Calculated properties

[HSE06] orthorhombic LiAgF4 (Cmc2_1, no. 36): theoretical band gap = 3.48 eV
[a learned potential, on a structure that the potential relaxed and DFT didn't] hexagonal Ba2Al3Si3 (P6_3/mcm, no. 193): volume by a learned potential, on a structure that it relaxed and DFT didn't = 29.86 Å³ per atom, formation energy by a learned potential, on a structure that it relaxed and DFT didn't = -0.178 eV per atom, energy above rivals by a learned potential, on a structure that it relaxed and DFT didn't = 228 meV per atom
[r2SCAN+rVV10] rhombohedral Rh2Si3Te3 (R-3, no. 148): magnetic moment = 0.00 μB/atom
[r2SCAN+rVV10] triclinic CsCuTeS7 (P-1, no. 2): volume = 28.4 Å³/atom
[HSE06] BeSiP2 (R32): volume = 20.7 Å³/atom
[r²SCAN] tetragonal BeSi3As2 (I-4m2, no. 119): formation energy = -0.18 eV/atom
[r²SCAN] hexagonal Y7Ga16Pb (P6/mmm, no. 191): volume = 21.2 Å³/atom
[r²SCAN] tetragonal NiPd5 (P4/mmm, no. 123): density = 11.44 g/cm³, energy above competing phases = 1 meV/atom, cohesive energy = 4.21 eV/atom, states at Fermi level = 0.97 per eV per atom
[r2SCAN+rVV10] (010) orthorhombic Zn4S3Cl2 surface (Pmn2_1, no. 31): ionization potential = 8.14 eV
[the study of a defect in HSE06 (with r2SCAN's lattice and size correction)] α-SrSiO3 (C2/c), F on O's site: dopant donor level below the conduction-band bottom, by HSE06 = 1.54 eV, defect's acceptor level by HSE06, above the valence-band top = 4.88 eV, defect's deepest level by HSE06, from the nearer band edge = 1.54 eV
[HSE06] tetragonal K3ZnH5 (I4/mcm, no. 140): theoretical band gap = 4.81 eV
[r²SCAN] hexagonal Ti5Sn2B8 (P-6m2, no. 187): formation energy = -0.90 eV/atom